First-principles data

r2SCAN predicts that NiRuSb$_4$ (space group P2/m, no. 10) has a nearest-neighbour bond length d(Ni–Sb) of 2.57 Å and a nearest-neighbour bond length d(Ru–Sb) of 2.63 Å. r2SCAN gives ScTaCo$_4$ (space group F$\bar{4}$3m, no. 216) a Co–Co nearest-neighbor distance of 2.40 Å, a nearest-neighbour bond length d(Sc–Co) of 2.82 Å and a nearest-neighbour bond length d(Ta–Co) of 2.82 Å. r2SCAN+rVV10 gives C$_6$H$_{16}$N$_2$S$_4$W (space group P$\bar{1}$, no. 2) a nearest-neighbour bond length d(N–H) of 1.03 Å, a nearest-neighbour bond length d(H–C) of 1.09 Å and a nearest-neighbour bond length d(W–S) of 2.19 Å. r2SCAN predicts that the erbium cobalt boride ErCo12B6 (space group R-3m) has a nearest-neighbour bond length d(Co–B) of 2.00 Å and a nearest-neighbour bond length d(Er–B) of 2.99 Å. r2SCAN predicts that Hf$_3$Fe$_4$Ge$_2$Si$_2$ (space group Immm, no. 71) has a nearest-neighbour bond length d(Fe–Si) of 2.35 Å, a nearest-neighbour bond length d(Fe–Ge) of 2.40 Å, a nearest-neighbour bond length d(Hf–Si) of 2.74 Å and a nearest-neighbour bond length d(Hf–Ge) of 2.76 Å. r2SCAN+rVV10 predicts that Ba$_2$RhPtN (space group P4/mmm, no. 123) has a nearest-neighbour bond length d(Rh–N) of 1.87 Å, a nearest-neighbour bond length d(Ba–N) of 2.82 Å and a nearest-neighbour bond length d(Ba–Pt) of 3.39 Å. r2SCAN+U predicts that Cs$_2$NiPuO$_6$ (space group C2/m, no. 12) has a nearest-neighbour bond length d(Ni–O) of 1.89 Å, a nearest-neighbour bond length d(Pu–O) of 1.95 Å and a nearest-neighbour bond length d(Cs–O) of 3.18 Å. r2SCAN predicts that V$_3$Mn$_4$Ga (space group Pmmm, no. 47) has a nearest-neighbour bond length d(V–Mn) of 2.56 Å and a nearest-neighbour bond length d(Mn–Ga) of 2.60 Å.